DFT results

When Y on Ga's site in Ga3AlP4 (space group P-43m) (an ordered alloy) is calculated with HSE, the distance between Y and its nearest neighbor P in the 0 charge state is 2.63 Å and the distance of the Y atom from the lattice site, charge 0 is 0.04 Å.